{"compound": "bare Cu(111)", "system": "reaction SiMe3* → SiMe2* + Me* (further dissociation; following SiMe3(NMe2) → SiMe3* + NMe2*; the grafted Si is bonded to three Cu of the surface), 0.88 nm² cell", "method": "RPBE//r2SCAN+rVV10", "remark": "not checked against measurements", "activation energy [eV]": 1.26, "activation energy of the reverse reaction [eV]": 0.32}
{"compound": "C substituting for one Pd atom at a depth of 1.9 Å in Pd(100)", "system": "C shifts off the site during geometry optimization", "method": "RPBE on rescaled rev-vdW-DF2 geometries", "remark": "the same calculation in rev-vdW-DF2 missed its lab check on pure metals; metastable, as a structure with a displaced host atom lies lower", "substitutional incorporation energy (C supplied by gaseous CH4 minus 2 H2, displaced Pd going to crystalline Pd) [eV]": 2.20, "segregation energy relative to the equivalent site 3.9 Å below the surface (negative if this site is favored) [eV]": -0.32}
{"compound": "amorphous Ga-Zn-O with Ga:Zn = 1:5", "system": "metal with the most spin at an O vacancy holding one H (charge 0; with one electron trapped on metals)", "method": "r2SCAN meta-GGA", "remark": "not checked against measurements; a learned potential made the glass; the isotropic part lacks core polarization; such forms are almost never the stable ones; most sites may ionize in a larger cell", "isotropic ⁶⁷Zn hyperfine coupling (mean over 5 sites where that is Zn) [MHz]": 384, "isotropic ⁶⁷Zn hyperfine coupling (lowest of 5 sites where that is Zn) [MHz]": 331, "isotropic ⁶⁷Zn hyperfine coupling (highest of 5 sites where that is Zn) [MHz]": 502, "scatter (1σ) of the isotropic ⁶⁷Zn hyperfine coupling (over 5 sites where that is Zn) [MHz]": 70}
{"compound": "wurtzite AlN", "space_group": "P63mc", "system": "C on N's site next to a vacancy of N, charge +1, spin 1/2, about Cs symmetry, nucleus: Al with 3 N at 1.83 to 1.85 Å, with the most spin, mean of 2 alike", "method": "HSE06 hybrid DFT", "remark": "the isotropic part lacks core polarization", "²⁷Al principal hyperfine constant A_ii (smallest in magnitude) [MHz]": 41.7, "principal ²⁷Al hyperfine coupling of second-largest magnitude [MHz]": 42.0, "largest-magnitude principal value of the ²⁷Al hyperfine tensor [MHz]": 79.0}
{"compound": "one tin atom replacing aluminum in the outermost plane of the aluminum-terminated (110) face of gamma-TiAl", "system": "indexed on the four-atom unit cell", "method": "RPBE on rescaled rev-vdW-DF2 geometries", "remark": "the same calculation in rev-vdW-DF2 missed its lab check on pure metals", "substitutional defect formation energy with chemical potentials from solid α-Sn and solid Al [eV]": -0.43, "segregation energy relative to the equivalent site 5.5 Å below the surface (negative if this site is favored) [eV]": -0.84}
{"compound": "CaCoSi", "space_group": "P4/nmm", "system": "r2SCAN-optimized geometry", "method": "HSE06 + Boltzmann transport with a constant mean free path", "remark": "the same calculation in r2SCAN missed its lab check; without dispersion, so weakly bound layers or chains may lie too far apart", "ordinary Hall effect (OHE) coefficient in a weak a-axis magnetic field at 295 K (negative for electrons) [×10⁻¹⁰ m³/C]": 3.69, "initial slope dρ_H/dB of the ordinary Hall resistivity at 295 K for B ∥ c (negative if electron-like) [×10⁻¹⁰ m³/C]": 2.82, "direction-averaged initial slope dρ_H/dB of the ordinary Hall resistivity at 295 K (negative if electron-like) [×10⁻¹⁰ m³/C]": 3.40}
{"compound": "Si–H bond cleavage in SiHF2-H by OH⁻ in aqueous solution", "system": "with 3 extra explicit water molecules and 1 M etchant, via an associative route", "method": "DLPNO-CCSD(T)/CBS//B3LYP-D4 plus ωB97M-V/SMD solvation", "remark": "this method missed its lab check", "G_rel of the reactant complex (RC) at 25 °C, with the infinitely separated reactants set to zero [kJ/mol]": 32.1, "free energy of intermediate 1 (adduct) at 25 °C with respect to the separated reactants [kJ/mol]": -56.9, "G(TS2) − G(separated reactants) for the Si–H bond-breaking step at 25 °C [kJ/mol]": 27.8, "G(INT2) − G(separated reactants) at 25 °C (bond broken, new group on the center) [kJ/mol]": 21.8, "G_rel of the product complex (25 °C, reference: infinitely separated reactants) [kJ/mol]": -149.4}
{"compound": "N on O's site in amorphous In-Ga-Zn oxide (In:Ga:Zn = 2:1:3)", "system": "at an O site originally bonded to Zn at 1.88 Å, Zn at 1.92 Å, In at 2.04 Å", "method": "HISS", "remark": "a learned potential made the glass; not checked against measurements, and a related check on crystals missed; a single hole may be bound too weakly; one site in one model; includes a lasting rearrangement of the glass", "(+/0) charge transition level below the CBM [eV]": 0.36, "(+/0) charge transition level above the VBM [eV]": 2.84}
{"compound": "isolated neutral Ti–V diatomic system", "system": "positive sign corresponds to δ+ on V, lowest electronic state obtained", "method": "scalar-relativistic r2SCAN", "μ(R = 1.8 Å) [D]": -0.57}
{"compound": "0.25 ML O(hcp)/Ru(0001) in the (2×2) phase", "system": "reaction SiH3(NiPr2) → SiH3* + NiPr2* (dissociative adsorption), cell cross-section 1.01 nm² parallel to the surface", "method": "rev-vdW-DF2//r2SCAN+rVV10", "remark": "r2SCAN+rVV10 missed its lab check on barriers; a barrierless path may exist; other bonds change too", "activation energy of the reverse reaction [eV]": 0.11}
{"compound": "β-Si3N4(0001) with 6.0 NH2 and 6.0 NH per nm²", "system": "band of the rock of NH2 bonded to Si (2 modes per cell) at the reacting site before the step N-H* + Si(nPr)Cl3 → N-Si(nPr)Cl2* + HCl, 1.5 nm² cell", "method": "r2SCAN+rVV10", "remark": "such values missed their lab check in r2SCAN+rVV10; less sure, as it couples to atoms that were held", "harmonic vibrational frequency (intensity-weighted average) [cm-1]": 852, "harmonic frequency with H replaced by D [cm-1]": 644}
{"compound": "gas-phase dissociative electron attachment e⁻ + c-C4H8 → C4H7 (SMILES [CH]1CCC1) + H⁻", "system": "parent molecule: cyclobutane", "method": "B2GP-PLYP-D3(BJ)//ωB97X-D3(BJ)", "remark": "not checked against measurements", "thermodynamic energy threshold E_thr at 0 K [eV]": 3.62}
{"compound": "interstitial H in amorphous In2O3", "system": "180-atom sample no. 1, Fermi level at the conduction band minimum, against ½H2", "method": "HSE06 (relaxed in HSE06)", "remark": "a learned potential made the glass; the activation energy is too high, to judge by measurements", "E_f + E_m (lowest formation energy, long-range migration barrier), q = +1 [eV]": -0.35}
{"compound": "one H2O molecule on free-standing pristine hexagonal bilayer SiO2", "method": "transition-state theory on rev-vdW-DF2 on r2SCAN+rVV10 geometries", "remark": "not checked against measurements; rough, by a factor of ten or more; no tunnelling", "log10 of the through-sheet barrier-crossing rate (s⁻¹ per pore, from the gas phase at 1 bar, 25 °C)": -0.2, "log10 of the through-sheet barrier-crossing rate (s⁻¹ per pore, from the gas phase at 1 bar, 400 °C)": 2.6}
{"compound": "amorphous In-Ga-Zn oxide (In:Ga:Zn = 1:3:6)", "system": "Zn atom (neighbours O at 1.97, 1.97, 1.99 and 2.08 Å; nearest metal Zn at 3.09 Å; 4.59 Å from the defect) at an O vacancy (charge +1; the missing O was bonded to 2 Ga and 2 Zn; nearest metals Ga at 1.9 Å, Zn at 2.4 Å, Zn at 2.4 Å, Ga at 2.7 Å and Ga at 3.5 Å)", "method": "r2SCAN meta-GGA", "remark": "not checked against measurements; a learned potential made the glass; the isotropic part lacks core polarization; this form is never the stable one in HSE06", "isotropic ⁶⁷Zn hyperfine coupling constant [MHz]": 7.8, "principal ⁶⁷Zn HFCC (smallest in magnitude) [MHz]": 7.1, "⁶⁷Zn HFC tensor principal value of intermediate magnitude [MHz]": 7.6, "zinc-67 principal hyperfine parameter A of largest magnitude [MHz]": 8.8}
{"compound": "alpha-alumina", "system": "Fe_Al, most favourable atomic arrangement for each defect charge", "method": "DD-r2SCAN", "remark": "the supercell may bias an open shell's anisotropy; not checked against measurements", "lowest of the three principal elastic dipole components, charge -1, Fermi level pinned to the VBM (positive = lattice dilation) [eV]": 5.0, "middle principal elastic dipole moment at charge -1, Fermi level at VBM (sign convention: positive expands the crystal) [eV]": 15.0, "P_1 in the -1 charge state for E_F = E_v (elastic dipole principal values ordered P_1 ≥ P_2 ≥ P_3, positive for dilatation of the crystal) [eV]": 16.2}
{"compound": "isolated neutral F–Ca diatomic system", "system": "lowest electronic state identified", "method": "scalar-relativistic r2SCAN", "highest occupied molecular orbital (HOMO) energy at r = 0.9 Å [eV]": -2.53, "highest occupied molecular orbital (HOMO) energy at r = 1 Å [eV]": -2.52, "highest occupied molecular orbital (HOMO) energy at r = 1.1 Å [eV]": -2.57, "highest occupied molecular orbital (HOMO) energy at r = 1.2 Å [eV]": -2.65, "highest occupied molecular orbital (HOMO) energy at r = 1.3 Å [eV]": -2.77, "highest occupied molecular orbital (HOMO) energy at r = 1.4 Å [eV]": -2.91}
{"compound": "amorphous form of InGaZnO4", "system": "Zn atom (with a share of the trapped electrons; neighbours O at 1.93, 1.99 and 2.12 Å; nearest metal In at 2.69 Å; 2.92 Å from the defect) at interstitial H (charge -1; as a hydroxyl; nearest metals Ga at 2.5 Å, In at 2.6 Å, Zn at 2.8 Å, Zn at 2.9 Å and In at 3.1 Å)", "method": "LAK ΔSCF on r2SCAN geometries", "remark": "not checked against measurements; a learned potential made the glass; it may ionize in a larger cell; metals trap two of the electrons, and in HSE06 such forms are almost never as stable as charge +1; without the cell's charged background, about 0.2 eV higher per unit of positive charge", "XPS chemical shift ΔE_b of the Zn 2p level relative to its mean in the defect-free film [eV]": -0.45}
{"compound": "NbSi2", "space_group": "P6422", "system": "(10-12) surface, outer planes as cut: Nb/Nb/Si/Si at depths of 0.0/0.4/0.5/0.8 Å", "method": "RPBE//rev-vdW-DF2", "remark": "not checked against measurements", "work function φ [eV]": 3.58, "observed": "NbSi2 (P6222): work function 4.2 eV"}
{"compound": "Cu2O(100) with 5.6 bridging OH per nm² (a model of copper's native oxide)", "system": "H2 adsorbed on a full inhibitor layer of bis(dimethylamino)dimethylsilane (bound by SiMe2(NMe2)2 + H* → SiC4H12N* + C2H7N; 1.4 per nm²), 1.43 nm² cell", "method": "HSE06-D3(BJ)//r2SCAN+rVV10", "remark": "r2SCAN+rVV10 missed its lab check on layers' densities and losses", "adsorption energy for molecular (undissociated) adsorption, negative if favorable [eV]": -0.04}
{"compound": "bare NiAl(110)", "system": "C atom (bonded to 3 H and C; one of 2 alike) of intact adsorbed acetone, coverage 1.08 per nm²", "method": "PBEsol ΔSCF on r2SCAN+rVV10 geometries", "remark": "its lab check passed, but had no case like this", "C 1s core-electron binding energy (CEBE) from E_F on a scale anchored to one measured line [eV]": 284.25}
{"compound": "gas-phase dissociative ionization e⁻ + SbH2Et → SbH2⁺ + C2H5 + 2 e⁻", "method": "B2GP-PLYP-D3(BJ)//ωB97X-D3(BJ)", "remark": "not checked against measurements", "thermodynamic energy threshold E_thr at 0 K [eV]": 10.82}
{"compound": "non-crystalline In–Ga–Zn oxide with [In]:[Ga]:[Zn] = 3:1:1", "system": "O atom (bonded to 3 In; 2.90 Å from the defect) at an O vacancy (charge 0; the missing O was bonded to 2 In, 1 Ga and 1 Zn; nearest metals In at 1.4 Å, Ga at 1.7 Å, Zn at 2.5 Å, In at 2.5 Å and In at 3.7 Å)", "method": "r2SCAN meta-GGA", "remark": "such values missed their lab check; a learned potential made the glass", "¹⁷O quadrupole coupling constant (C_Q) [MHz]": 5.30, "electric-field-gradient (EFG) asymmetry η": 0.69}
{"compound": "monoclinic hafnium oxide", "system": "Pd_Hf, N↑ − N↓ equivalent to 1 μB at q = -1 and 0 μB at q = -2, higher-lying local minimum at q = -1", "method": "HSE06 hybrid DFT", "remark": "the carrier changes its orbital on the way; from an extrapolated curve; such barriers missed their lab check, and real ones can be far lower", "classical electron trapping barrier from configuration-coordinate potential energy curves, defect charge -1 before capture [eV]": 0.63}
{"compound": "hydrolytic cleavage of the Ge-Ge bond of GeH(GeH3)F-GeH3 in liquid water (cluster model for Ge)", "system": "associative reaction in pure water with 3 more waters included explicitly", "method": "ωB97M-V/C-PCM//B3LYP-D4", "remark": "this method missed its lab check; in ωB97M-V/SMD it lies below a neighboring minimum, so is no barrier from that side", "ΔG(TS3, H transfer) vs. separated reactants at 25 °C [kJ/mol]": 146.6}
{"compound": "C (carbon)", "space_group": "Fd-3m", "system": "N_i, charge 0, spin 1/2, about C2v symmetry, nucleus: N with 3 C at 1.27 to 1.38 Å, part of the defect, 1.27 Å from the atom with the most spin", "method": "HSE06 hybrid DFT", "p contribution to the site's PAW-sphere spin magnetisation [electrons]": -0.010}
{"compound": "Ir", "space_group": "Fm-3m", "system": "randomly placed Cu atoms on Ir sites, 2.9 per 100 lattice sites", "method": "LDA on PBEsol geometries", "DOS at E_F [states/(eV atom)]": 0.90}
{"compound": "AlH2(C2H4)⁻ formation by electron attachment to gas-phase AlH3(C2H4) with loss of a neutral hydrogen atom", "method": "ωB97M-V//ωB97X-D3(BJ)", "remark": "not checked against measurements", "thermodynamic energy threshold E_thr at 0 K [eV]": 1.40}
{"compound": "isolated neutral Ag–W diatomic system", "system": "most stable electronic state found within the spin-unrestricted approach", "method": "scalar-relativistic Hartree-Fock", "remark": "unlike r2SCAN's", "number of unpaired electrons (n_α − n_β) at r = 1.2 Å": 5, "number of unpaired electrons (n_α − n_β) at r = 1.3 Å": 5}
{"compound": "gaseous Mo(iPrCp)2H2", "system": "name: dihydridobis(isopropylcyclopentadienyl)molybdenum", "method": "PBE0-D3(BJ)//ωB97X-D3(BJ)", "remark": "not checked against measurements", "IE_v [eV]": 6.01, "AIE [eV]": 5.85}
{"compound": "clean TiN (100) facet", "system": "reaction BuCCH → C6H9* + H* (by C-H scission, with the H going to the surface's N; BuCCH = 1-hexyne), supercell area 1.16 nm², p_gas = 10 Pa", "method": "transition-state theory on r2SCAN+rVV10", "remark": "this method missed its lab check on sticking probabilities; with estimated vibrations", "log10 of the prefactor of the reaction from the adsorbed state in s⁻¹ at 250 °C": 13.2, "log10 of the forward rate constant from the adsorbed state (s⁻¹) at 250 °C": 2.6}
{"compound": "gaseous SiClBr", "system": "name: bromochlorosilylene", "method": "B2GP-PLYP-D3(BJ)//ωB97X-D3(BJ)", "remark": "not checked against measurements", "EA (vertical) [eV]": 1.02, "adiabatic electron affinity [eV]": 1.31, "first VDE of the corresponding monoanion [eV]": 1.51}